Calculated properties

ordered WS₁.₂₅Se₀.₇₅ (Pm) (Pm-type order, 45% pairs of dissimilar atoms) was studied in PBE+D3(BJ), where its energy relative to the Pm ordering with 35% unlike pairs equals -4.662 meV atom⁻¹.